First-principles data

Task: estimate the ωB97M-V//r2SCAN+rVV10 result for the reaction Si-H* + Hf(NEtMe)4 → Si-Hf(NEtMe)3* + HNEtMe (Hf(NEtMe)4 = tetrakis(ethylmethylamido)hafnium) on 4H-SiC(0001) slab with every top-layer silicon atom terminated by one hydrogen atom (simulation cell cross-section 1.56 nm²) (remark: not checked against measurements; on the hexagonally stacked one of this polytype's two terraces).
Answer: adsorbed-product state energy with respect to the isolated reactants -0.04 eV, reaction energy from the separated reactants to the separated products 0.48 eV, reaction energy from the separated reactants to the separated products, with the surface annealed 0.12 eV and gaseous product desorption energy 0.53 eV